Simulation summary

[WC] (10-10)-oriented hexagonal NaSrAs surface (No. 189), 6.7 Å thick (remark: doubtful: it includes the strain energy of another functional's geometry): surface energy = 0.82 J/m^2
[GGA-PBEsol] TaNb2N3 (Amm2), (010) surface, 7.3 Å film: surface energy = 3.29 J/m^2
[GGA-PBE] Li2NbBiO6 (R-3), (11-20) surface, 10.4 Å film (remark: doubtful: it includes the strain energy of another functional's geometry): surface energy = 0.87 J/m^2
[r²SCAN] Na3ScCl6 (P21/c), (010) surface, 7.2 Å film (remark: doubtful: it includes the strain energy of another functional's geometry): surface energy = 0.30 J/m^2
[GGA-PBEsol] (101)-oriented CuAl2-type chromium diantimonide surface (No. 140), 4.2 Å thick: surface energy = 0.68 J/m^2
[GGA-PBEsol] TaNb2C3 (I4/mmm), (001) surface, 13.5 Å film (remark: doubtful: it includes the strain energy of another functional's geometry): surface energy = 1.75 J/m^2
[PW91] (001)-oriented orthorhombic Zr3CN2 surface (No. 71), 9.9 Å thick (remark: doubtful: it includes the strain energy of another functional's geometry): surface energy = 2.37 J/m^2
[PET-OMat-S (machine-learned potential)] (110)-oriented orthorhombic Ru3Ni surface (No. 47), 4.3 Å thick: surface energy = 2.12 J/m^2
[MACE-MPA-0 (machine-learned potential)] (110)-oriented monoclinic trinickel tetraselenide surface, 6.9 Å thick: surface energy = 0.46 J/m^2
[LAK] Ru2Sb2TeS (P21), (100) surface, 11.9 Å film (remark: doubtful: it includes the strain energy of another functional's geometry): surface energy = 0.84 J/m^2
[PET-OMat-S (machine-learned potential)] (10-10)-oriented NiAs-type nickel bismuthide surface, 7.1 Å thick: surface energy = 0.74 J/m^2
[GGA-PBE] (110)-oriented Heusler LiAg2In surface, 9.4 Å thick: surface energy = 0.66 J/m^2